gas-phase ion-pair formation e⁻ + BH(NHMe)2 → BH(NHMe)⁻ + NHMe⁺ (rearranged) + e⁻
functional: B2GP-PLYP-D3(BJ)//ωB97X-D3(BJ)
remark: not checked against measurements
thermochemical threshold at 0 K: 11.30 eV

amorphous HfO2 surface with an OH density of 6.7 nm⁻², reaction [C4H10N]* + HfCl4 → Cl* + [C4H10N]HfCl3 at a full inhibitor layer of butylamine (bound by BuNH2 + OH* → C4H10N* + H2O; 4.2 per nm²), less one molecule per cell,, 1.19 nm² cell
functional: ωB97M-V//r2SCAN+rVV10
remark: not checked against measurements; from a constrained structure, not a true saddle; one patch of a glass that a learned potential made; the constraint may raise the top; the products lie above the transition state
TS energy relative to separated reactants: -1.19 eV

w-ZnO with 8.33% Y and 4.17% compensating vacancies on the cation sublattice, stress-free, one quasi-random Zn42Y4O48 cell, single domain
functional: HSE06
remark: not checked against measurements; functionals disagree widely
33 component of the piezoelectric stress tensor e: 0.06 C m⁻²

gaseous hfac, name: the neutral radical of the hexafluoroacetylacetonato ligand
functional: binary-encounter-Bethe (BEB) theory on Hartree-Fock orbitals with an ωB97M-V threshold
remark: not checked against measurements
Maxwellian electron-impact ionization rate coefficient at Te = 2 eV: 5.4e-17 m³/s
Maxwellian electron-impact ionization rate coefficient at Te = 3 eV: 6.6e-16 m³/s
Maxwellian electron-impact ionization rate coefficient at Te = 5 eV: 6.7e-15 m³/s
Maxwellian electron-impact ionization rate coefficient at Te = 10 eV: 5.4e-14 m³/s

isolated neutral Li–Nb diatomic system, lowest electronic state found
functional: scalar-relativistic r2SCAN
ε_HOMO(R = 0.1 Å): -4.34 eV
ε_HOMO(R = 0.125 Å): -4.34 eV
ε_HOMO(R = 0.15 Å): -4.36 eV
ε_HOMO(R = 0.2 Å): -4.44 eV
ε_HOMO(R = 0.25 Å): -4.49 eV
ε_HOMO(R = 0.3 Å): -4.24 eV

HCl/Si(100)-(2×1)-Cl (one Cl bonded to each dimer atom), coverage 0.85 per nm², intact
functional: RPBE-D3//r2SCAN+rVV10
remark: not checked against measurements
electronic adsorption energy ΔE_ads, exothermic negative: -0.14 eV

gas-phase dissociative electron attachment e⁻ + AlCl(NMe3) → AlCl⁻ + NMe3
functional: ωB97M-V//ωB97X-D3(BJ)
remark: not checked against measurements
thermochemical threshold at 0 K: 0.58 eV

EI fragmentation pathway MnI + e⁻ → Mn⁺ + I + 2e⁻ (gas phase)
functional: CCSD(T)//ωB97X-D3(BJ)
remark: not checked against measurements; includes a large, rough spin-orbit shift
thermochemical threshold at 0 K: 9.55 eV

HF/H3PO4-induced Si–O scission in Si(OH)2F-OSiH3 (a cluster mimicking SiO2) in aqueous medium, 3 further explicit waters, etchant at 1 mol/L, its parts already together, associative path
functional: ωB97M-V/SMD//B3LYP-D4
remark: this method missed its lab check
Gibbs free energy barrier at 25 °C (largest rise from the reactants or any preceding minimum): 45.8 kJ/mol
decadic logarithm of the Eyring–Polanyi rate per bond in s⁻¹ at 25 °C with the pre-formed etchant complex at 1 mol dm⁻³: 4.8

underdense amorphous InGaZnO4 of density 4.75 g/cm³, O atom (bonded to 2 In and 1 Ga; 3.35 Å from the defect) at interstitial H (charge +1; as a hydroxyl; nearest metals Ga at 2.3 Å, Ga at 2.6 Å, In at 2.7 Å, Ga at 2.9 Å and Ga at 3.1 Å)
functional: LAK on r2SCAN geometries
remark: such values missed their lab check; a learned potential made the glass; includes a lasting rearrangement of the glass
¹⁷O quadrupolar coupling constant C_Q: 5.65 MHz

bare TiN(100) slab, reaction RuCp2 → C10H9Ru* + H* (by C-H scission, on the surface's metal atoms; RuCp2 = bis(cyclopentadienyl)ruthenium), 1.16 nm² cell
functional: r2SCAN+rVV10
C–H separation at the saddle point for the bond that breaks: 1.94 Å
lower bound on ν_imag of the transition state: 140 cm^-1
zero-point vibrational energy (ZPVE) correction to the transition-state energy vs separated reactants: -0.18 eV

C_N substitutional defect in the TiN(001)/m-ZrO2(010)/TiN(001) heterostructure with 5.5 O/nm² in excess, in the electrode's outer plane at interface 1, at a site bonded to 5 Ti, 9.2×10¹³ per cm²
functional: r2SCAN
remark: one site in one model; not checked against measurements
formation energy for an electron chemical potential equal to the electrode Fermi level, using graphite and gas-phase N2 molecules as references: 2.38 eV

clean monoclinic ZrO2(-111) slab, Si atom (in C3H9Si; bonded to 3 C, and to O of the surface) of reacted SiMe3(NHSiMe3) (split into C3H9Si (on O) and C3H10NSi (on Zr)), coverage 0.75 per nm²
functional: PBEsol ΔSCF on r2SCAN+rVV10 geometries
remark: its lab check passed, but had no case like this; other products may be lower
BE(Si 2p3/2) relative to E_vac of the surface prior to adsorption (single-line experimental calibration): 105.79 eV

CH2CHO* → CH2CO* + H* on Ru(0001)
functional: non-spin-polarized r2SCAN+rVV10//rev-vdW-DF2
remark: the same calculation in rev-vdW-DF2 missed its lab check; these minima needn't be the lowest
forward barrier height from the neighboring reactant-side minimum to the saddle point: 0.162 eV
reverse Ea from the product-side minimum next to the TS: 0.559 eV

cleavage of free CClBr2⁺ into CBr2 and Cl with the charge retained on the Cl fragment
functional: ωB97M-V//ωB97X-D3(BJ)
remark: not checked against measurements
D(0 K): 8.11 eV

clean amorphous Al2O3 surface, Si atom (in SiH3; bonded to 3 H, and to O of the surface) of reacted SiH4 (split into SiH3 (on O) and H (on Al)), coverage 0.90 per nm²
functional: PBEsol ΔSCF on r2SCAN+rVV10 geometries
remark: its lab check passed, but had no case like this; one small patch, and a learned potential made the glass; other products may be lower
BE(Si 2p3/2) relative to E_vac of the surface prior to adsorption (single-line experimental calibration): 107.24 eV

wurtzite gallium nitride, Fe-vacancy pair (FeGa–VN), charge 0, spin 2, about Cs symmetry, nucleus: N with 3 Ga at 1.91 to 1.94 Å and 1 Fe at 2.02 Å, 2.02 Å from the atom with the most spin, mean of 2 alike
functional: HSE06
a_iso(¹⁴N): 2.87 MHz
¹⁴N anisotropic hyperfine constant b (A∥ = a + 2b): 0.54 MHz
e²Qq/h (¹⁴N): -0.93 MHz
η: 0.05
integrated spin magnetization in the atom's Voronoi volume: 0.061 electrons
integrated s spin density inside the atomic PAW sphere: 0.004 electrons

atomic F on Rh(211)
functional: rev-vdW-DF2
nearest surface Rh distance from adsorbate F: 2.10 Å

amorphous In-Ga oxide (In:Ga = 2:1), In atom (neighbours O at 2.15, 2.17, 2.21, 2.30, 2.42, 2.46 and 2.58 Å; nearest metal In at 3.08 Å; 4.04 Å from the defect) at an O vacancy (charge +1; the missing O was bonded to 4 In; nearest metals In at 1.9 Å, In at 2.1 Å, In at 2.3 Å, In at 2.5 Å and Ga at 3.4 Å)
functional: LAK on r2SCAN geometries
remark: not checked against measurements; a learned potential made the glass; it may ionize in a larger cell; the isotropic part lacks core polarization; this form is never the stable one in HSE06
a_iso(¹¹⁵In): 142 MHz
smallest-magnitude principal value of the ¹¹⁵In hyperfine tensor: 141 MHz
principal ¹¹⁵In hyperfine coupling constant of intermediate magnitude: 142 MHz
A_max(¹¹⁵In) (hyperfine principal value of largest magnitude): 142 MHz

interstitial N inside the layer in free-standing monolayer WSi2N4
functional: rev-vdW-DF2
stable charge state at midgap Fermi level: -1 e

YCu [Pm-3m, #221], r2SCAN structure
functional: r2SCAN + SOC + Boltzmann transport with a constant relaxation time
remark: the same calculation in r2SCAN missed its lab check on Hall coefficients for a constant mean free path
ordinary RH (295 K, B → 0): 0.947 ×10⁻¹⁰ m³/C

the aqueous equilibrium [Sc(H2O)7]³⁺ + SO4²⁻ ⇌ [Sc(SO4)(H2O)5]⁺ + 2 H2O, ligand, in any protonation state: sulfate
functional: LC-ωPBE-D3(BJ)/SMD//B3LYP-D4 with no outer waters
remark: the same calculation in ωB97M-V/SMD missed its lab check; the method's mean absolute error on like measurements is 8.8 log units
common logarithm of the equilibrium binding constant at 25 °C: 18.9

clean Al(111) surface, O atom (bonded to H and C, and to Al of the surface; donating an H bond to O) of intact adsorbed acetylacetone (enol), coverage 0.91 per nm²
functional: PBEsol ΔSCF on r2SCAN+rVV10 geometries
remark: not checked against measurements
core-level O 1s binding-energy shift (relative to O bonded to H and C in gaseous Hacac, after adding the adsorbate-free surface's work function): -1.57 eV

titanium monosilicide [Pnma, #62], V_Si–N complex, N next to 5 Ti, including the vacancy's formation, N taken from NH3 with release of H2, removed Si referred to the pure element
functional: RPBE on rescaled r2SCAN geometries
remark: not checked against measurements
heat of solution without zero-point correction: 1.89 eV
solution energy including r2SCAN zero-point energy: 1.47 eV

pre-reaction complex of the gas-phase reaction C6H5NH2 + Si(OCH3)(OSiH3)3 → CH3OH + Si(OSiH3)3(NHC6H5), singlet; second reactant: a molecular model of a methoxy group; surface modeled: silica
functional: r2SCAN-D4//ωB97X-D3(BJ)
remark: not checked against measurements
enthalpy at 298 K with respect to the infinitely separated reactants: -27.3 kJ/mol

Ge(100)-2×1 saturated with one OH and one H per dimer (OH groups aligned on one side of the row), band of the O-H stretch of OH bonded to Ge (the lower in wavenumber of 2 such; one mode per cell) at the reacting site after the step O-H* + HfCl4 → O-HfCl3* + HCl, 1.3 nm² cell
functional: rev-vdW-DF2
remark: not checked against measurements; the product may have lower forms
out-of-plane IR intensity per cell: 6.6 km/mol

a-InZnO (In:Zn = 1:2), O atom (bonded to 1 In and 3 Zn; 3.15 Å from the defect) at an O vacancy holding one H (charge -1; as H on metal; the missing O was bonded to 1 In and 3 Zn; nearest metals In at 1.9 Å, Zn at 1.9 Å, Zn at 2.3 Å, Zn at 2.4 Å and Zn at 3.6 Å)
functional: LAK on r2SCAN geometries
remark: such values missed their lab check; a learned potential made the glass; it may ionize in a larger cell; metals trap two of the electrons, and in HSE06 such forms are almost never as stable as charge +1; the sign means little, as η is near 1
¹⁷O quadrupolar coupling constant C_Q: 1.50 MHz

the gas-phase dissociative ionization e⁻ + V(NH2) → V + NH2⁺ + 2 e⁻
functional: r2SCAN-D4//ωB97X-D3(BJ)
remark: not checked against measurements; a ground state's spin is unsure
thermochemical threshold at 0 K: 15.04 eV

hexagonal lanthanum oxide [P-3m1, #164], Nb dopant on a La site (NbLa)
functional: DD-RSH-CAM
shortest Nb–O separation, defect charge -2: 1.89 Å
displacement of Nb from the lattice site in charge state -2: 0.70 Å

C dangling bond (backed by three Si) near the interface of nitrided SiO2 on 4H-SiC(11-20), 0.7 Å into the 4H-SiC from interface 2, total charge 0, reaction: C• + H2 → C-H + H
functional: r2SCAN+rVV10
remark: one path at one site in one model; the same calculation in HSE06 missed its lab check
forward reaction barrier: 0.58 eV
ETS − EFS: 0.43 eV
energy change of the reaction (products minus reactants): 0.15 eV

the gas-phase reaction [Mg(NEt2)2]2 → 2 Mg(NEt2)2
functional: ωB97M-V//PBE0-D3(BJ)
remark: not checked against measurements
Δ_dissH(298 K): 232.1 kJ/mol
reaction Gibbs energy, ΔrG, at T = 298 K and p = 1 bar: 162 kJ/mol
reaction Gibbs energy, ΔrG, at T = 500 K and p = 1 bar: 116 kJ/mol
reaction Gibbs energy, ΔrG, at T = 700 K and p = 1 bar: 71 kJ/mol

octamethylcyclotetrasiloxane adsorbed on α-cristobalite SiO2(101) with 4.9 single silanols per nm², coverage 0.61 per nm², intact
functional: ωB97M-V//r2SCAN+rVV10
remark: the same calculation in r2SCAN+rVV10 missed its lab check
electronic adsorption energy ΔE_ads, exothermic negative: -1.13 eV